Computed values

Within mBEEF, Y2HfTiN2O4 (C2) (remark: doubtful: the cell and its end members may not have kept one structure) is found to have an energy of mixing from YTiNO2 and YHfNO2 in the I212121 structure of 5.701 meV/atom.